Calculated properties

Task: estimate the r2SCAN result for Mg2La2Sb2N(001) [I4/mmm] (8.0 Å thick layer).
Answer: work function 1.7 eV

Q: What does r2SCAN give for the (001) surface of ScTiNi [Pnma] (7.3 Å film)?
A: The density of states within about 0.2 eV of the Fermi level is 1.066 states/eV per atom.

Q: What does PBEsol give for ordered Mg0.4Zn0.6S0.2Se0.8(100) [Imm2] (8.0 Å thick layer)?
A: The ionization energy is 5.9 eV.

Task: estimate the HSE06 result for vanadium replacing Ti in Ti2WGe2 [P4/mbm] (sublattice concentration 1/12).
Answer: density of states within about 0.4 eV of the Fermi level 0.345 states/eV per atom

Q: What does LDA give for Mg2NiSi(11-20) [P63/mmc] (6.1 Å thick layer) (remark: doubtful)?
A: The density of states within about 0.2 eV of the Fermi level is 0.417 states/eV per atom.

Q: What does r2SCAN give for neutral interstitial Ar in CaAlAsO [P63mc] (32-atom cell, μ_i = μ_i(pure element))?
A: The formation energy is 3.9 eV.

Q: What does MS-PBEl give for the (10-10) surface of LiTl2TiCl6 [P-3m1] (5.9 Å film)?
A: The net magnetic moment is 0.1 μB/atom.

Q: What does PBEsol give for the neutral F vacancy in ZrVO4F [C2/m] (28-atom cell, μ_i = μ_i(pure element))?
A: The formation energy is 4.0 eV.